Calculations on a (001)-oriented surface of PrIrAl6 [P4/mmm] with r2SCAN yield a work function Φ of 3.48 eV.

Calculations on CaBi4O9 [P2/c] with r2SCAN yield a formation enthalpy of -1.41 eV per atom.

With RPBE, we obtain for a (211)-oriented surface of ZrNi4As2 [P42/mnm] an adsorption energy of atomic hydrogen at the GGA-RPBE level of -0.61 eV, an E_ads of CH3 (RPBE) of 0.58 eV and a DFT-RPBE adsorption energy of atomic hydrogen minus that of CH3 of -1.19 eV.

With r2SCAN, we obtain for a (001)-oriented surface of Mg4Al3Os(HPO4)4(PO4)4·8H2O [P1] a surface energy per unit area of 0.59 J/m2.

With r2SCAN, we obtain for Na2CuTaSe4 [P-42m] a formation enthalpy of -0.96 eV per atom.

Calculations on SrCa15Cu16O32 [I4/mmm] with r2SCAN+U yield a magnetic moment per atom of 0.00 Bohr magnetons per atom.

Calculations on Y4BS3 [Cmmm] with r2SCAN+rVV10 yield a magnetic moment per atom of 0.00 Bohr magnetons per atom.

Calculations on Zr3WN6 [Ia-3] with r2SCAN yield a shear modulus of 121 GPa and an E-modulus of 309 GPa.